DFT results

Task: estimate the r2SCAN+rVV10 result for an unsupported (111) thin film of fluorite-structured CeO2 (Fm-3m) with 3 cation layers (bare) (remark: not checked against measurements).
Answer: surface stress along the cell's 7.67 Å edge (positive if tensile) 3.60 N/m, surface stress perpendicular to the cell's 7.67 Å edge (positive if tensile) 3.60 N/m and magnitude of the shear surface stress along the cell's 7.67 Å edge 0.00 N/m